DFT results

DFT (r2SCAN) run on W9C (P1) finished: volume = 14.9 Å³ per atom
DFT (r2SCAN) run on MgBeO2 (Pca21, #29) finished: volume = 8.3 Å³ per atom
DFT (r2SCAN) run on PbSc2O2 (I4/mmm, #139) finished: formation energy = -2.68 eV per atom
DFT (r2SCAN) run on Sr5CoP4 (P-4m2) finished: formation energy = -0.97 eV per atom
r2SCAN+rVV10 run on LiGaSn7 (P-43m, #215) finished: density = 5.56 g/cm³, energy above competing phases = 9 meV/atom, cohesive energy = 3.31 eV/atom, states at Fermi level = 0.02 per eV per atom
DFT (r2SCAN) run on CaNiN2 (P4/mmm, #123) finished: largest atomic moment = 0.58 μB, lead of parallel spins over the best other order = -32.3 meV per magnetic atom
DFT (r2SCAN) run on FrRb2As(100) surface (Fm-3m, #225) (remark: perhaps lowered by a distortion) finished: surface energy = 0.17 J/m²
hybrid DFT (HSE06) run on KBaLaTi2ReO9 (P3m1, #156) finished: computed least direct gap = 1.57 eV, density = 6.69 g/cm³, energy above competing phases = 54 meV/atom
r2SCAN+rVV10 run on ZnBeSe2 (P41212, #92) finished: formation energy = -0.81 eV per atom
DFT (r2SCAN) run on SrMgH4 (Cmc21, #36) finished: mean energy to give off all its H2 = 1.38 eV per molecule, mass that it can give off as H2 = 3.48 %
r2SCAN+rVV10 run on CuCoAuSe3 (C2/m, #12) finished: computed band gap = 0.00 eV
DFT (r2SCAN) run on Zr2C (R-3m, #166), spin polarisation off finished: density = 6.21 g/cm³, cohesive energy = 7.05 eV/atom, states at Fermi level = 0.525 per eV per atom
DFT (r2SCAN) run on YReN3(120) surface (Pnma, #62) finished: surface energy = 1.29 J/m²
r2SCAN+rVV10 run on AlSi2Bi (Pm, #6) finished: volume = 22.5 Å³ per atom
DFT (r2SCAN) run on SnSi6 (P21/m, #11) finished: volume = 22.2 Å³ per atom
DFT (r2SCAN) run on HfPtCu (Pnma, #62) finished: shear modulus = 67 GPa, Young's modulus = 179 GPa
DFT (r2SCAN) run on Cd3InCr8AsSe3S12(001) surface (Pm, #6) (remark: may be polar) finished: surface energy = 0.75 J/m²
DFT (r2SCAN) run on CaAlSbO4 (Pnma) finished: volume = 13.8 Å³ per atom
r2SCAN+U run on FePtInO5 (P-1, #2) finished: largest atomic moment = 3.75 μB, magnetisation = 0.00 T, lead of parallel spins over the best other order = -15 meV per magnetic atom
DFT (r2SCAN) run on Cu2Ru2O5 (Pmmn, #59) finished: density = 6.01 g/cm³, energy above competing phases = 117 meV/atom, cohesive energy = 4.69 eV/atom
DFT (r2SCAN) run on Ba3ScRhBi4 (Cm, #8) finished: volume = 35.2 Å³ per atom
DFT (r2SCAN) run on Sc4Ni2In3Si (P-62m, #189) finished: density = 5.87 g/cm³, energy above competing phases = 121 meV/atom, cohesive energy = 4.28 eV/atom, states at Fermi level = 0.61 per eV per atom
DFT (r2SCAN) run on Cu2ZnO4 (P2/c, #13) finished: magnetic moment = 0.00 μB per atom
r2SCAN+rVV10 run on KZr3F13(0001) surface (R-3m, #166) finished: ionization energy = 7.88 eV
DFT (r2SCAN) run on Mg3CrRu2 (I-4m2, #119) finished: density = 5.37 g/cm³, energy above competing phases = 140 meV/atom, cohesive energy = 3.51 eV/atom, states at Fermi level = 0.74 per eV per atom
DFT (r2SCAN) run on NaCaSb (F-43m, #216) finished: volume = 33.2 Å³ per atom
PET-MAD, harmonic, on a structure that the potential relaxed and DFT didn't run on SrSb2Te4 (Pnma, #62) finished: lowest optical phonon at Γ (negative if imaginary) by a learned potential = 11 cm⁻¹, highest phonon at Γ without the LO shift by a learned potential = 159 cm⁻¹, lowest phonon among the waves that double the cell (negative if imaginary) by a learned potential = 8 cm⁻¹, most imaginary phonon (negative, or 0 if there is none) by a learned potential = 0 cm⁻¹, top of the phonon spectrum by a learned potential = 163 cm⁻¹, mean phonon frequency by a learned potential = 84 cm⁻¹
r2SCAN+rVV10 run on MoTe (P63/m, #176) finished: density = 6.83 g/cm³, energy above competing phases = 14 meV/atom, cohesive energy = 4.49 eV/atom, states at Fermi level = 0.43 per eV per atom
DFT-PBEsol run on Ca3La2Fe2Nb2As2N6S (I4/mmm, #139) finished: bulk modulus = 102 GPa
DFT (r2SCAN) run on Al2ZrO5 (Pbam, #55) finished: bulk modulus = 217 GPa
r2SCAN+rVV10 run on InGa3Sb4 (C2, #5) finished: density = 5.64 g/cm³, energy above competing phases = 5 meV/atom, cohesive energy = 3.07 eV/atom
DFT (r2SCAN) run on ZrRuO4 (P-1, #2) finished: magnetic moment = 0.01 μB per atom